Calculated properties

According to PBE, tetragonal perovskite TiPbO3 (uniaxially strained by -0.75% along [110]) has an average transverse strain of 0.375 %.